First-principles data

polar Pca2₁ ZrO2 with cation-site Al and anion-site H fractions of 3.12% and 1.56% respectively, zero stress, one Zr31AlO63H special quasirandom structure (SQS)
functional: HSE06 hybrid DFT
remark: not checked against measurements
calculated band gap (counting any defect levels): 5.37 eV

perovskite-type PbTiO3, (111) epitaxial film at a biaxial misfit strain of -2%, P1 phase
functional: HSE06 on r2SCAN+rVV10 geometries
remark: not checked against measurements; functionals give different space groups; one mode may be slightly unstable
calculated band gap: 3.06 eV

Janus monolayer PbSnSe2 of SnS type with Sn–Se in the top sublayer and Pb–Se in the bottom sublayer, relaxed from a polar initial structure
functional: r2SCAN meta-GGA
remark: not checked against measurements
calculated band gap: 1.43 eV

polar orthorhombic Hf0.75Zr0.25O2 with Si substituting for 6.25% of the cations, zero stress, one Hf23Zr7Si2O64 special quasirandom structure (SQS)
functional: HSE06 hybrid DFT
remark: not checked against measurements
calculated band gap (counting any defect levels): 5.93 eV

Mg-doped monoclinic Hf0.25Zr0.75O2 (P21/c) with Mg on 3.12% of cation sites and charge-compensating vacancies on 1.56% of O sites, zero stress, one Zr24Hf7MgO63 special quasirandom structure (SQS)
functional: GGA-PBEsol
remark: not checked against measurements
calculated band gap (counting any defect levels): 3.67 eV

perovskite CaTiO3:Pb (4 Pb_Ca per 8 f.u.), single quasirandom supercell with P42mc symmetry at zero stress
functional: DD-PBE0 on r2SCAN+rVV10 geometries
remark: not checked against measurements; functionals give different forms of the perovskite cell; one mode may be slightly unstable
calculated band gap: 3.29 eV

bilayer of ZrSSe (S-Zr-Se from the bottom) in AbC BaC stacking, stacking written from the bottom layer up, anion sites capitalized
functional: rev-vdW-DF2 with spin-orbit coupling
remark: not checked against measurements
calculated band gap: 0.45 eV

scandium-doped HfO2 in the polar Pca2_1 phase, Sc on 6.25% of cation sites with compensating V_O on 1.56% of O sites, (111) epitaxial film, 0% biaxial strain, alloy modeled by one Hf30Sc2O63 SQS, polarization reversal of 32 formula units along the lowest path found without constraints
functional: HSE06 on r2SCAN+rVV10 geometries
calculated band gap (at the transition state): 5.13 eV